According to r²SCAN, N on Si's site with added H near the interface of SiO2 on Si0.75Ge0.25(001) strained to Si (2.4 Å into the Si0.75Ge0.25 from interface 1) (remark: one site in one model; includes a wider rearrangement of the stack; the same calculation in HSE06 missed its lab check) has an ε(0/-1) − E$_{VBM}$, Si$_{0.75}$Ge$_{0.25}$ of 0.50 eV. At the HISS level, S on Si's site near the interface of pseudomorphic Si0.75Ge0.25 on Si(001) (3.4 Å from interface 1 on the Si side) (remark: one site in one model; the same calculation in HSE06 missed its lab check) shows an ε(+2/+1) − E$_{VBM}$, Si$_{0.75}$Ge$_{0.25}$ of 0.37 eV and an ε(+1/0) − E$_{VBM}$, Si$_{0.75}$Ge$_{0.25}$ of 1.02 eV.